Computed values

In2Al [Fddd]; MS-PBEl; density of states within about 0.4 eV of the Fermi energy: 0.439 states/eV per atom
CdZnPbGeAs4 [I-4]; PET-OMAD-S (machine-learned potential); E_f: 0.01 eV/atom
h-ScRuSi, point defect Bi_Si (9-fold site), substituted fraction x = 1/9; PBEsol; energy of substitution: 1.87 eV
MgGa [P-6m2]; HSE06; density of states within about 0.4 eV of the Fermi energy: 0.309 states/eV per atom
LiBa2CuP2 [P-6m2], Cd substituting for Li, 1 in 4; HSE06 (remark: doubtful: it includes the strain energy of another functional's geometry); energy of substitution: 1.24 eV
alpha-MoB2, point defect Lu_Mo, Lu doping level: 25%; LDA; density of states within about 0.4 eV of the Fermi energy: 0.384 states/eV per atom
Ba4Cu4Co2O4SeS3 [Amm2]; r2SCAN (remark: doubtful); E_f: -1.52 eV/atom
LuAlNb2O8 [P1], neutral O vacancy (site 8 of 8), 36-atom cell; HSE06; calculated maximum gap around the Fermi energy: 2.991 eV; calculated energy separation between the highest filled and lowest empty states: 1.857 eV
Te2Se [P63mc], sheet, 2 layers; TASK; CBM effective mass: 0.13 m₀
NbMoPt2Al4 [Pmm2], neutral Pt vacancy (next to 6 Al, 2 Mo, 2 Nb and 2 Pt), 32-atom cell; HSE06; density of states within about 0.4 eV of the Fermi energy: 0.377 states/eV per atom
MoRu4Al3 [I4/mmm], (100)-oriented surface, d_slab = 6.4 Å; r2SCAN; work function φ: 4.86 eV
Ta4Mo5 [Fmmm]; PET-OMat-S (machine-learned potential); average volume per atom: 16.8 Å3/atom
Ti3VS8 [Immm]; MS-PBEl; magnetic moment per atom: 0.08 μ_B/atom
CsAcS2 [R-3m]; HSEsol; calculated bandgap energy: 3.48 eV
SrVSi2O7 [P2_1/m]; PBEsol (remark: doubtful: it relaxed to a cell whose proportions differ from the given one's by over 8%); maximum local spin moment: 0.736 μB
Mg2BiAsO6 [Cmcm], point defect Cl_O (4-fold site), substituted fraction x = 1/24; r2SCAN+D4 (remark: doubtful: the moment doesn't fit the electron count, so bands are partly filled on this k-mesh); calculated maximum gap around the Fermi energy: 3.406 eV; calculated energy separation between the highest filled and lowest empty states: 0.000 eV
Nb4AlGeC2 [P-6m2], (11-20) surface, 7.9 Å film; SevenNet-l3i5 (machine-learned potential); E_surf: 2.09 J m⁻²
β-Co, (111)-oriented surface, d_slab = 10.0 Å; LDA (remark: doubtful: it includes the strain energy of another functional's geometry); E_surf: 2.71 J m⁻²; vs experiment: Co (Fm-3m): mean surface energy 2.282 J/m² (high temperature, near melting point)
ErIr2Si2 [I4/mmm]; r2SCAN; magnetic moment per atom: 0.56 μ_B/atom
BaAgCuSb2, (100) film, about 7 Å thick (on the ordered crystal's own axes), with Au for the outermost Cu; PBEsol; average nearest-neighbor distance ⟨dNN⟩: 2.832 Å; thickness d from the bottommost to the topmost atom: 5.282 Å; separation between a replacement atom and the closest atom in the rest of the thin film: 2.676 Å
MoCoNiSi3 [Pm]; MACE-MPA-0 (machine-learned potential); average volume per atom: 13.8 Å3/atom
K2H2Co3V2O10 [C2/m]; PBEsol; density of states within about 0.4 eV of the Fermi energy: 0.405 states/eV per atom; spin polarization P close to the Fermi level: -88.96 %; maximum local spin moment: 2.514 μB
WAl3 [C2/m]; PBEsol; density of states within about 0.4 eV of the Fermi energy: 0.180 states/eV per atom
V7Pd [Im-3m]; r2SCAN (remark: doubtful: the average over energy may be far from the value at the Fermi level itself, and can even change the other way); density of states within about 0.4 eV of the Fermi energy: 1.239 states/eV per atom